Simulation summary

Formula, Symmetry, Theory, States at the Fermi level [per eV per atom]
Hf6C, P-31m, r2SCAN, 0.53
ordered Hf0.5Zr0.5Ag3, Pmm2, r2SCAN, 0.59
Ba2Sr6Pd, Fm-3m, r2SCAN, 0.69
BaAgIn5, P4/mmm, r2SCAN, 0.49
TiPdCuZn, F-43m, r2SCAN, 0.78
Y3SnB, Pm-3m, r2SCAN, 0.26
ScMg15, P-6m2, r2SCAN, 0.45
TaNb6W5, Immm, r2SCAN, 0.82
Ti6Au2ON, Fm-3m, r2SCAN, 0.42
Ni3Ga, P63/mmc, r2SCAN, 0.69
Mn2CoPt9, P4/mmm, r2SCAN, 0.77
La3Zr2TaN6, C2/m, r2SCAN, 0.30
YSbOSe2, P4/nmm, r2SCAN+rVV10, 0.010
Y2MgCu3Ge4, P-4m2, r2SCAN, 0.25
La4Ni2Pd5, P2/m, r2SCAN, 0.54
Ta5Rh4Pd, P4/mmm, r2SCAN, 0.73
Sn2SbTe, I4_1/amd, r2SCAN+rVV10, 0.37
Mn2CuSnGe, Pmma, r2SCAN, 0.40
BaPt3Al2, P6/mmm, r2SCAN, 0.36
Pd2PtZn6, C2/c, r2SCAN, 0.22
Y3Te2Se2, C2/m, r2SCAN+rVV10, 0.28
Ti11Au4Zn9, Cmmm, r2SCAN, 0.50
MgCr2O2(PO4)2, Fddd, r2SCAN+U, 0.090
ScRh2Cu, P4/mmm, r2SCAN, 1.00